DFT results

Within ωB97M-V/SMD//B3LYP-D4, the aqueous cleavage of the Hf-O bond of Hf(OH)3-OZr(OH)3 (a cluster model of doped or mixed HfO2) by H3PO4 (3 further explicit waters, etchant at 1 mol/L, a path on which the metal first binds the new group) (remark: this method missed its lab check; the metal has fewer neighbors than in many solids, so may react far more easily than its film; the metal may hold too few waters; ωB97M-V's barriers on metals are below measured ones; forms with a further bridge, which can be much lower, were left out) is found to have a gas-phase electronic component of the free-energy barrier at 25 °C of 160.8 kJ mol⁻¹, a contribution of implicit solvation to the free energy of activation at 25 °C of -107.0 kJ mol⁻¹, a zero-point energy contribution to the Gibbs free energy of activation at 25 °C of 3.2 kJ mol⁻¹, a thermal enthalpy contribution to ΔG‡ at 25 °C of -2.6 kJ mol⁻¹ and a ΔG‡ − ΔH‡ at 25 °C (entropic term, −TΔS‡) of 4.6 kJ mol⁻¹.

Within HSE06 hybrid DFT, the O<sub>C</sub>–Mg<sub>C</sub> pair in C (carbon) in #227 (charge +2, spin 1, about C3v symmetry, nucleus: C with 4 C at 1.48 to 1.55 Å, 1.48 Å from the atom with the most spin, mean of 3 alike) is found to have an A(¹³C) principal value (smallest in magnitude) of -5.58 MHz, a ¹³C hyperfine principal value A<sub>2</sub> (intermediate in magnitude) of -8.55 MHz, a ¹³C hyperfine tensor eigenvalue with the largest absolute value of -9.00 MHz and a part of the ¹³C hyperfine constant a<sub>iso</sub> due to core-electron spin polarization of 0.12 MHz.

Within PBE0-D3(BJ)/SMD//B3LYP-D4 with 12 explicit outer waters, the aqueous equilibrium [Co(H2O)6]²⁺ + C7H5O2⁻ ⇌ [Co(C7H5O2)(H2O)5]⁺ + H2O (ligand, in any protonation state: benzoate) (remark: the same calculation in ωB97M-V/SMD missed its lab check; the method's mean absolute error on like measurements is 3.3 log units) is found to have a binding constant expressed as log10 K at 25 °C of 5.3.

an O vacancy near the interface of Al2SiO5 on GaN(0001) (0.8 Å into the amorphous Al2SiO5 from interface 1, the Ga face, (0001), of GaN against Al2SiO5) was studied in HISS (remark: one site in one model; a lower structure may be missing; the same calculation in HSE06 missed its lab check), where its trap energy E<sub>T</sub> − E<sub>V</sub> for the +2/+1 transition, with respect to the GaN valence band equals 2.94 eV.